With r²SCAN+rVV10, we obtain for a loss peak (mostly the Si-H stretch of SiH bonded to three Si) in the infrared difference spectrum (after less before, reacting groups only, field normal to the surface, 20 cm-1 line width) of the step Si-H* + HfCl4 → Si-Cl* + HfHCl3 on (2×1)-reconstructed Si(100) surface with each dimer atom capped by a single H (1.2 nm² cell) (remark: the product may have lower forms) a harmonic vibrational frequency of 2156 cm⁻¹.
With HSE06-D3(BJ), we obtain for the band of the bend of OH bonded to two Al (the 3rd highest in wavenumber of 4 such; 2 modes per cell) at the reacting site before the step O-H* + SiMe3Cl → O-SiMe3* + HCl on surface-hydroxylated α-Al2O3(0001) with bridge-bonded OH at an areal density of 15.3 nm⁻² (1.4 nm² cell) (remark: such values missed their lab check in r2SCAN+rVV10; less sure, as it couples to atoms that were held) an intensity-weighted harmonic frequency ΣI_iω_i/ΣI_i of 819 cm⁻¹.
Calculations on the band of the bend of OH bonded to two Hf (the highest in wavenumber of 5 such; one mode per cell) on a-HfO2 (6.7 OH/nm²) (1.2 nm² cell) with rev-vdW-DF2 (remark: such values missed their lab check in r2SCAN+rVV10; one small patch, and a learned potential made the glass) yield a harmonic vibrational frequency of 1281 cm⁻¹.
With rev-vdW-DF2, we obtain for the band of the bend of OH bonded to Si (mixed with the Si-O stretch of OH bonded to Si; motion of the slab's own bonds; the 3rd highest in wavenumber of 3 such; one mode per cell) at the reacting site before the step O-H* + O-SiMe2(NMe2)* → (O)2SiMe2* + HNMe2 (earlier: SiMe2(NMe2)2 binds at O-H and loses NMe2 as HNMe2) on a-SiO2 (4.1 OH/nm²) (1.5 nm² cell) (remark: such values missed their lab check in r2SCAN+rVV10; one small patch, and a learned potential made the glass) a harmonic vibrational frequency of 1036 cm⁻¹.
Calculations on the band of the Ge-H stretch of GeH bonded to three Si (one mode per cell) at the reacting site after the step Si-H* + MoO2Cl2 → Si-MoO2Cl* + HCl on H-passivated Si0.5Ge0.5(100)-2×1 surface with one H atom per dimer atom (1.2 nm² cell) with GGA-PBEsol (remark: one random arrangement of the alloy; the product may have lower forms) yield a harmonic vibrational frequency of 2031 cm⁻¹.
With r²SCAN+rVV10, we obtain for the band of the N-H stretch of weakly hydrogen-bonded NH2 bonded to Hf and Si (one mode per cell) at the reacting site before the step N-HfCl3* + NH3 → N-HfCl2(NH2)* + HCl (earlier: HfCl4 binds at N-H and loses Cl as HCl) on β-Si3N4(0001) with 6.0 NH2 and 6.0 NH per nm² (1.5 nm² cell) (remark: such values missed their lab check in r2SCAN+rVV10) a harmonic vibrational frequency of 3320 cm⁻¹ and a harmonic frequency of the deuterated isotopologue (D replacing H) of 2412 cm⁻¹.
Calculations on a hydrogen interstitial defect next to nitrogen on the tellurium site in ZnTe (charge 0, C3v symmetry, local vibrational mode: the 3rd highest of 5, 2-fold degenerate) with PBEsol at r²SCAN's lattice yield a harmonic wavenumber for a supercell of 64 lattice sites with single-k-point sampling of 477 cm⁻¹.
Calculations on interstitial oxygen next to silicon on the hafnium site in ordered Hf0.5Zr0.5O2 in Pc (polar orthorhombic phase, Hf and Zr in alternate (001) planes, charge 0, C1 symmetry, local vibrational mode: the only one, mainly a stretch of O-O) with HSE06 at r²SCAN's lattice (remark: its lab check passed, but had no case like this; the structure may be metastable in r2SCAN) yield a harmonic frequency of 1109 cm⁻¹.
Calculations on the band of the symmetric C-H stretch of CH3 bonded to Si (2 modes per cell) at the reacting site after the step SiMe3(NMe2) → SiMe3* + NMe2* on bare AlN(10-10) (0.9 nm² cell) with r²SCAN+rVV10 (remark: the product may have lower forms) yield an intensity-weighted harmonic frequency ΣI_iω_i/ΣI_i of 3010 cm⁻¹, an anharmonicity-corrected wavenumber (Morse model) of 2883 cm⁻¹ and a harmonic frequency of the deuterated isotopologue (D replacing H) of 2166 cm⁻¹.
Calculations on the band of the torsion of OH bonded to Ga (the 2nd highest in wavenumber of 4 such; 2 modes per cell) on GaN(0001), with OH on three in four of the top Ga atoms and H2O on the rest (1.0 nm² cell) with rev-vdW-DF2 (remark: the slab has an unscreened polarization field) yield an intensity-weighted harmonic frequency ΣI_iω_i/ΣI_i of 522 cm⁻¹.
With HSE06 at r²SCAN's lattice, we obtain for magnesium on the silicon site next to arsenic on the silicon site in 4H-SiC in P6_3mc (4H polytype, charge +1, Cs symmetry, local vibrational mode: the 2nd highest of 4, mostly of atoms other than the defect's Mg, in a phonon gap) (remark: its lab check passed, but had no case like this) a harmonic frequency of 681 cm⁻¹.
With r²SCAN+rVV10, we obtain for a gain peak (mostly the symmetric As-H stretch of AsH2 bonded to Ge) in the infrared difference spectrum (after less before, reacting groups only, field normal to the surface, 20 cm-1 line width) of the step AsH3(g) + H* → AsH2* + H2(g) (at a surface Ge atom) on H/Ge(111) (1.2 nm² cell) (remark: the product may have lower forms) a harmonic vibrational frequency of 2148 cm⁻¹.
With ωB97X-D3(BJ), we obtain for gaseous NbCl2⁻ (triplet, anion of: niobium dichloride) (remark: a ground state's spin is unsure) an ω_harm (mode 1 of 4, numbered by increasing wavenumber) of 56 cm⁻¹, an ω_harm (mode 2 of 4, numbered by increasing wavenumber) of 56 cm⁻¹, an ω_harm (mode 3 of 4, numbered by increasing wavenumber) of 317 cm⁻¹ and an ω_harm (mode 4 of 4, numbered by increasing wavenumber) of 368 cm⁻¹.
With RPBE at r²SCAN's lattice, we obtain for a hydrogen interstitial defect next to a hydrogen interstitial defect in anatase (TiO2) (charge +2, C2h symmetry, local vibrational mode: the 3rd highest of 4, shared by the defect's H and H) a harmonic frequency of 931 cm⁻¹.
Calculations on a carbon interstitial defect in monoclinic Ga2O3 (charge +4, Cs symmetry, local vibrational mode: the 4th highest of 4 found about its light atoms) with r²SCAN (remark: its lab check passed, but had no case like this; further local modes may be missing; may lie within the host's longitudinal optical band) yield a harmonic frequency of 852 cm⁻¹ and an ω_harm (¹²C → ¹³C at the defect's C) of 829 cm⁻¹.
Calculations on a hydrogen interstitial defect in tetragonal rutile SnO2 (charge +1, Cs symmetry, local vibrational mode: the 2nd highest of 3, a bend or wag of H across its bond to O) with PBEsol at r²SCAN's lattice yield a harmonic frequency of 1166 cm⁻¹.
With RPBE at r²SCAN's lattice, we obtain for F on O's site next to interstitial H in ZrSiO4 in I41/amd (charge -1, C1 symmetry, local vibrational mode: the highest of 4, mainly a stretch of Si-H) a harmonic frequency of 2224 cm⁻¹.
Calculations on the band of the antisymmetric Ru-S stretch of S bonded to C and three Ru (one mode per cell) at the reacting site after the step EtSH → SEt* + H* (EtSH dissociates at a bond to H) on clean Ru(0001) (1.0 nm² cell) with rev-vdW-DF2 (remark: such values missed their lab check in r2SCAN+rVV10; the product may have lower forms) yield a harmonic vibrational frequency of 298 cm⁻¹.